Computed values

Within DD-PBE0 on HSE06 geometries, Ni on Y's site in cubic Y2O3 in Ia-3 (charge -1, spin 1, on the Y site with 6 O at a mean 2.28 Å, about S6 symmetry, nucleus: Y with 6 O at 2.22 to 2.36 Å, 3.97 Å from the atom with the most spin, mean of 6 alike) is found to have a N↑ − N↓ in the atom's Voronoi cell of 0.001 electrons.
Within DFT (r2SCAN), P_Ge in zinc blende Si0.5Ge0.5 in F-43m (an ordered alloy, charge +1, Td symmetry, local vibrational mode: the 2nd highest of 2, degenerate, in a phonon gap) is found to have a mode kinetic energy fraction on the defect P of 0.19, a modal KE fraction (nearby Ge, higher value of 2) of 0.07, a fraction of the mode's kinetic energy on a nearby Ge atom (smaller contribution of 2 such atoms) of 0.07, a fraction of the mode's kinetic energy on a Si atom 2.36 Å from the defect's P atom (largest fraction among 3 such atoms) of 0.07, a 2nd highest kinetic energy distribution (KED) fraction among the 3 silicon atoms 2.36 Å from the defect's phosphorus of 0.03 and a kinetic energy fraction of the mode localised on the 3rd largest contributor of the 3 Si neighbours at 2.36 Å from the defect P of 0.02.
Interstitial H (charge 0; as H on metal; nearest metals Zn at 1.7 Å, Zn at 1.7 Å, Ga at 3.1 Å, Ga at 3.2 Å and Zn at 3.4 Å) in amorphous InGaZnO4 was studied in hybrid DFT (HSE06) (remark: not checked against measurements; a learned potential made the glass; the structure isn't a minimum in HSE06), where its energy gained per defect on disproportionation into the two neighbouring charge states, positive if this form is never stable, hydride only at -1 equals 2.88 eV.
Within PBEsol ΔSCF on r2SCAN+rVV10 geometries, a surface F atom (bonded to Hf, and to Al of the adsorbate; 0.1 Å above the adsorbate-free surface's top heavy atom) beside intact adsorbed AlCl3 on fluorinated m-HfO2(-111) at a coverage of 18.3 F atoms nm⁻² (0.76 nm⁻² coverage) (remark: its lab check passed, but had no case like this; the surface is metastable, as it has a lower form; a bond of the surface opens) is found to have a F 1s BE (vs. E_vac of the adsorbate-free surface, one-point calibration to experiment) of 693.35 eV.